Formula & Case & Theory & Remark & Apparent barrier (transition state vs. separated reactants) [eV] & Transition-state energy relative to the adsorbed state [eV] & Shift of the transition-state energy by the inhibitor, inhibited less uninhibited surface, each at its best site [eV] \\
\hline
a-SiO2 (4.1 OH/nm²) & reaction O-H* + CoCp2 → O-Co(C5H5)* + CpH (CoCp2 = bis(cyclopentadienyl)cobalt) at a full inhibitor layer of bis(dimethylamino)dimethylsilane (bound by SiMe2(NMe2)2 + H* → SiC4H12N* + C2H7N; 2.1 per nm²), less one molecule per cell,, simulation cell cross-section 1.45 nm² & rev-vdW-DF2//r2SCAN+rVV10 & not checked against measurements; from a constrained structure, not a true saddle; one patch of a glass that a learned potential made; the reference layer relaxed to a lower form; the slab has a lower form & 0.75 & 1.37 & 0.80 \\